Crystal & Space group & Case & Functional & Remark & Result \\
\hline
INb3Se12 & P4/mnc, tetragonal & - & GGA-PBEsol & - & elastic constant C44 0.55 GPa; Poisson's ratio (Hill average) 0.353 \\
FePt2Ti & P4/mmm, tetragonal & neutral iron vacancy defect (v_Fe), 32-atom cell, chemical potentials of the pure elements & PET-OMat-S (machine-learned potential) & - & formation energy 1.3 eV \\
SSb2Te2 & Pm, monoclinic & two-dimensional crystal, layer count 1 & r2SCAN+rVV10 & doubtful: it includes the strain energy of another functional's geometry & formation energy -0.1 eV per atom \\
IrLaP2Ru & P4/nmm, tetragonal & (100) slab, 8.4 Å thick & vdW-DF-C09 & doubtful: it includes the strain energy of another functional's geometry & surface energy 1.9 J/m² \\